Q: What does r²SCAN give for O interstitial near the amorphous HfO2/amorphous InGa3Zn2O8 interface (0.2 Å into the amorphous InGa3Zn2O8 from interface 1, bonded to 1 Hf + 1 O + 1 Zn at charge 0, bonded to 1 Hf + 1 In + 1 Zn at charge -2, Fermi level at the VBM of amorphous InGa3Zn2O8, against O2 molecules) (remark: one site in one model; not checked against measurements)?
A: The formation energy (charge -1) is 1.96 eV.

Q: What does r²SCAN give for BTO (BaTiO3) (P4mm, #99) (tetragonal perovskite structure, tensile loading in the [111] direction, all other stress components relaxed) (remark: in r2SCAN the structure is unstable, or nearly so, even before it's strained)?
A: The distance between the Ti-O neighbours that the load stretches most (at 0% tensile strain) is 1.993 Å, the distance between the Ti-O neighbours that the load stretches most (at 1% tensile strain) is 2.175 Å, the distance between the Ti-O neighbours that the load stretches most (at 1.38% tensile strain) is 2.186 Å, the distance between the Ti-O neighbours that the load stretches most (at 1.75% tensile strain) is 2.190 Å, the distance between the Ti-O neighbours that the load stretches most (at 2.5% tensile strain) is 2.205 Å and the distance between the Ti-O neighbours that the load stretches most (at 5% tensile strain) is 2.259 Å.

Task: estimate the r2SCAN on HSE06 geometries result for Ca on Al's site next to Ca on Al's site in α-Al2O3 (R-3c) (charge -1, spin 1/2, about C1 symmetry, nucleus: O with 3 Al at 1.85 to 1.96 Å and 1 Ca at 2.40 Å, 2.2 Å from the atom with the most spin) (remark: in a test radical the isotropic part was over 25% off the all-electron value).
Answer: isotropic ¹⁷O hyperfine coupling a -76.4 MHz and axial ¹⁷O hyperfine coupling b (A∥ = a + 2b) -66.7 MHz

Q: What does RPBE//rev-vdW-DF2 give for H adatom on Si-terminated CoSi2(111) at an H precoverage of 6.1 nm⁻² (1.49 nm² surface supercell) (remark: the same calculation in rev-vdW-DF2 missed its lab check on clean surfaces; the clean surface's cell may differ in width)?
A: The change in adsorption energy from the clean surface (positive if weaker) is 0.10 eV.

Q: What does r2SCAN-D4/SMD//B3LYP-D4 give for Si–Si bond breaking by F⁻ attack on SiF3-SiH2F in water (cluster model for Si) (3 additional explicit water molecules, 1 M etchant, associative mechanism) (remark: this method missed its lab check; the change with temperature is unreliable; rough, as its top isn't a saddle)?
A: The log10 of the Eyring rate per bond in s⁻¹ (80 °C, 1 mol/L of etchant) is 2.1.

Q: What does LC-ωPBE-D3(BJ)/SMD//B3LYP-D4 give for oxidation of the Si-Si bond of a cluster-model native oxide of silicon, SiH(OSiH3)2-SiH3, by H2O2 with added HF in water (3 extra waters included explicitly, relative to the preassociated etchant at 1 M, single-step oxidation path) (remark: this method missed its lab check; the change with temperature is unreliable)?
A: The log10 of the Eyring rate per bond in s⁻¹ (80 °C, 1 mol/L of preassociated etchant) is -7.6.

Task: estimate the ωB97M-V/SMD//B3LYP-D4 result for the aqueous cleavage of the Si-O bond of SiF3-OAl(OH)3⁻ (a cluster model of a silicate of Al) by water (helped by H3PO4) (3 additional explicit water molecules, 1 M etchant, associative mechanism) (remark: this method missed its lab check; the vibrations don't confirm a saddle; includes the metal's uptake of water; the metal may hold too few waters; forms with a further bridge, which can be much lower, were left out).
Answer: electronic energy of the fifth transition state relative to the separated reactants (Si-O breaks) -62.6 kJ/mol

Q: What does r2SCAN with half a core hole give for an O atom (neighbours Ga at 1.87 Å (which has 4 O), Zn at 2.00 Å (4 O), Zn at 2.05 Å (4 O), Zn at 2.13 Å (4 O)) in amorphous oxide of Ga and Zn in the atomic ratio 1:2 (undefected host, quenched structure no. 7, broadening width 1 eV, energies corrected to reproduce the experimental peak in ZnO) (remark: such values missed their lab check; a learned potential made the glass)?
A: The onset of the O K-edge absorption (where the cross-section reaches 0.25 Mb) is 532.24 eV, the centroid of the O K-edge absorption (over 528 to 548 eV) is 539.05 eV, the peak energy of the O K-edge absorption (1st of 3 peaks) is 535.1 eV, the peak energy of the O K-edge absorption (2nd of 3 peaks) is 537.7 eV and the peak energy of the O K-edge absorption (3rd of 3 peaks) is 544.2 eV.

Q: What does DD-r2SCAN give for carbon at the silicon position next to a hydrogen interstitial in alpha-quartz silica (total spin moment of 0 μB in the +1 charge state and 1 μB in the 0 charge state, with a metastable structure in the 0 charge state) (remark: one charge is never the lowest (negative U))?
A: The mass-weighted displacement ΔQ between the charge states (+1/0) is 3.11 amu^½ Å and the largest displacement of an atom between the charge states (+1/0) is 0.68 Å.

Q: What does optB86b-vdW give for a bilayer of GaSe-type GaInS2 (S-Ga-In-S from the bottom) on GaSe-type GaInS2 (S-In-Ga-S from the bottom) in AbbA BaaB stacking (stacking written from the bottom layer up, anion sites capitalized) (remark: not checked against measurements)?
A: The valence band maximum relative to the vacuum above is -6.447 eV and the conduction band minimum relative to the vacuum above is -4.905 eV.

Task: estimate the r2SCAN ΔSCF on r2SCAN+rVV10 geometries result for a surface Cu atom (bonded to 9 Cu, and to 2 C of the adsorbate; 0.1 Å above the adsorbate-free surface's top heavy atom; one of 2 alike) beside reacted LaCp3 (split into C10H10La (on Cu) and C5H5 (on Cu)) on clean Cu(111) surface (areal coverage of 1.14 per square nanometer) (remark: its lab check passed, but had no case like this; other products may be lower).
Answer: core-level Cu 2p3/2 binding energy (from the Fermi level, calibrated to one measured line) 932.72 eV, core-level Cu 2p3/2 binding-energy shift (relative to the substrate's own line) -0.08 eV, initial-state part of the Cu 2p3/2 shift (relative to the substrate's own line) -0.14 eV and final-state (screening) part of the Cu 2p3/2 shift (relative to the substrate's own line) 0.06 eV

Q: What does r2SCAN+rVV10 give for the removal of one surface atom as TaH(g) on initially bare cubic TaN(100), after adsorbing 7.8 H per nm² (0.77 nm² cell) (remark: not checked against measurements; a rebuilt layer, which a real surface needn't reach; an upper bound; r2SCAN+rVV10's magnetism here may be an artefact; the starting surface has a lower form)?
A: The removal energy (at the easiest site found, with any ligands taken from the surface) is 8.71 eV.